First-principles data

Task: estimate the DFT (r2SCAN) result for O substituting for N in ScHfN2 (P63/mmc) (1 in 16).
Answer: energy of substitution -1.69 eV

Q: What does DFT (r2SCAN) give for a neutral sodium-on-potassium antisite (Na_K) in orthorhombic KNaO6Ta2 (Amm2) (40-atom supercell, referenced to the pure elements)?
A: The formation energy E_f is 0.28 eV.

Task: estimate the TASK result for monoclinic AlGa5N3Sb3(010) (Cm) (film thickness 16.7 Å).
Answer: calculated direct band gap 1.668 eV

Q: What does HISS give for the (11-20) surface of Zr2TiN (P63/mmc) (4.8 Å film)?
A: The calculated bandgap is 0.00 eV.